Computed values

| Crystal | Symmetry | Functional | Result |
|---|---|---|---|
| Pt2YB | No. 180 | DFT (r2SCAN) | average phonon frequency 226 cm^-1; Debye temperature from the mean lattice vibrational frequency 433 K; largest phonon DOS gap 178 cm^-1; phonon zero-point energy EZP 41.9 meV/atom; isochoric specific heat capacity (298 K) 0.177 J g⁻¹ K⁻¹ |
| NiPSe3 (nickel phosphorus triselenide) | No. 12 | r²SCAN+rVV10 | first moment of the normalized nickel partial phonon density of states 153 cm^-1; first moment of the normalized phosphorus partial phonon density of states 376 cm^-1; first moment of the normalized selenium partial phonon density of states 147 cm^-1 |
| GeSb2Te4 (GST124) | No. 160 | r²SCAN+rVV10 | first moment of the normalized germanium partial phonon density of states 117 cm^-1; first moment of the normalized antimony partial phonon density of states 90 cm^-1; first moment of the normalized tellurium partial phonon density of states 90 cm^-1 |
| BaSrTe2 | P4/mmm | r²SCAN+rVV10 | first moment of the normalized barium partial phonon density of states 90 cm^-1; first moment of the normalized strontium partial phonon density of states 93 cm^-1; first moment of the normalized tellurium partial phonon density of states 85 cm^-1 |